one copper atom on free-standing monolayer 1H-MoSe2 with oxygen in place of one selenium of the upper face was studied in RPBE on r2SCAN+rVV10 geometries (remark: the same calculation in r2SCAN+rVV10 missed its lab check), where its E_ads at the most favorable site, referenced to the isolated atom, positive for binding equals 0.67 eV and its ΔE at the most stable site, relative to an adatom on the defect-free sheet equals 0.01 eV.

Within r2SCAN, an O atom (bonded to 1 Ga and 2 Zn; 3.69 Å from the defect) at interstitial H (charge -1; as a hydroxyl; nearest metals Zn at 2.5 Å, Zn at 2.5 Å, Zn at 2.7 Å, Zn at 3.2 Å and Zn at 3.6 Å) in low-density amorphous InGaZnO4 (5.53 g/cm³) (remark: not checked against measurements; a learned potential made the glass; it may ionize in a larger cell; metals trap two of the electrons, and in HSE06 such forms are almost never as stable as charge +1; includes a lasting rearrangement of the glass; without the cell's charged background, about 0.2 eV higher per unit of positive charge; with the core hole its sign may differ) is found to have an O 1s binding energy shift in the initial-state approximation, relative to the O mean in the pristine film of -0.42 eV and an O 1s binding energy shift without final-state effects, relative to the same atom in the absence of the defect of 0.04 eV.

the gas-phase dissociative ionization e⁻ + ZnMe(CH2tBu) → Zn(CH2tBu) + CH3⁺ + 2 e⁻ was studied in ωB97M-V//ωB97X-D3(BJ) (remark: not checked against measurements), where its thermochemical threshold at 0 K equals 12.88 eV.

Within DD-r2SCAN, the Va_{Si} defect in β-Si3N4 (net spin 1 μB at charge -3 and 0 μB at charge -4) (remark: an unsure charge correction; such values missed their lab check) is found to have a Franck–Condon shift dFC in charge state -3, from the geometry of charge state -4 of 0.86 eV, a SHR in charge state -3, from the geometry of charge state -4 of 12, a ħω_eff, charge state q = -3, along the -3/-4 configuration coordinate of 62 meV, a Franck–Condon shift dFC in charge state -4, from the geometry of charge state -3 of 0.93 eV, a SHR in charge state -4, from the geometry of charge state -3 of 12 and a ħω_eff, charge state q = -4, along the -3/-4 configuration coordinate of 67 meV.

A C atom (in C6H18HfN3; bonded to 3 H and N; one of 6 alike) of the adsorbed product of the step O-H* + Hf(NMe2)4 → O-Hf(NMe2)3* + HNMe2 on hydroxylated (001) face of monoclinic-phase HfO2 bearing 7.6 bridging OH groups per square nanometer (coverage 0.95 per nm²) was studied in HSE06 ΔSCF on r2SCAN+rVV10 geometries (remark: its lab check passed, but had no case like this; the product may have lower forms), where its C 1s XPS peak position on a binding-energy scale zeroed at the adsorbate-free surface's vacuum level and calibrated with one measured line equals 290.48 eV.

Within r2SCAN+rVV10//rev-vdW-DF2, an adlayer of atomic O on Sc/Si-terminated ScSi(010) (axes c < a < b) (1.16 nm² cell) (remark: not checked against measurements; the surface itself rearranges; the program warned about an electronic state; may be far too high, as forms that rebuild the surface were set aside) is found to have an adsorbate formation energy averaged over the layer, 15.5 nm⁻², with the chemical potential set by O2(g) of -4.39 eV.

aqueous-phase scission of the silicon–germanium bond in Si(GeH3)2(OH)-GeH3 (a molecular model for SiGe) by the HF2⁻ ion (3 further explicit waters, etchant at 1 mol/L, associative path) was studied in PBE0-D3(BJ)/SMD//B3LYP-D4 (remark: this method missed its lab check), where its Gibbs free energy of the product complex relative to the separated reactants at 25 °C equals -47.1 kJ mol⁻¹.

rutile-type TiO2 with 1 Sc on the Ti sublattice and 1 F on the O sublattice per 8-formula-unit cell (lowest arrangement found, stress-free, space group Imm2) was studied in PBEsol (remark: not checked against measurements), where its computed bandgap energy equals 2.1 eV.

Within PBE0-D3(BJ) on r2SCAN+rVV10 geometries, the reaction Al-N + NH3 → Al-NH2 + H-N of one molecule with one Al-N bond in amorphous AlN (at one 1.86 Å bond picked for a low transition state, with the attacked Al bonded to 4 N, and the leaving N to 4 Al at angles of 86°, 107° and 162° to the bond) (remark: a learned potential made the glass; the attacked bond doesn't fully break) is found to have a computed Eg (Γ point, TS) of 4.34 eV and a computed supercell band gap at Γ in the product state of 4.32 eV.

B2 RuAl in Pm-3m (r2SCAN structure) was studied in r2SCAN + spin-orbit coupling + Boltzmann transport with a constant mean free path (remark: not checked against measurements), where its relative resistivity change in a transverse magnetic field (orbital effect, averaged over three axes, B times mean free path of 100 T nm) equals 0.31 %, its relative resistivity change in a transverse magnetic field (orbital effect, averaged over three axes, B times mean free path of 1000 T nm) equals 13 %, its orbital LMR at B × MFP = 100 T nm (mean of three axes) equals 0.044 % and its orbital LMR at B × MFP = 1000 T nm (mean of three axes) equals 1.6 %.

aniline adsorbed on dried amorphous SiO2, with strained, exposed Si and 1.4 free OH per nm² (coverage 0.69 per nm², intact) was studied in RPA+rSE@PBEsol//r2SCAN+rVV10 (remark: the same calculation in CCSD(T)-corrected RPA+rSE missed its lab check; one small patch, and a learned potential made the glass; the surface is metastable, as it has a lower form), where its energy of adsorption, negative when adsorption is favorable equals -1.80 eV.

the elementary step CH3CH(CH3)NC(CH3)NC(CH3)CH3* → CH3CH(CH3)NC(CH3)NC(CH2)CH3* + H* at the Al/Ni-terminated (110) surface of NiAl was studied in rev-vdW-DF2, where its C–H distance in the transition state, breaking bond equals 1.40 angstrom, its ν_imag of the transition state (magnitude, slab frozen) equals 832 cm-1, its net charge on the adsorbate at the saddle point (Bader partitioning) equals -1.16 e and its ZPE correction to Ea,fwd equals -0.14 eV.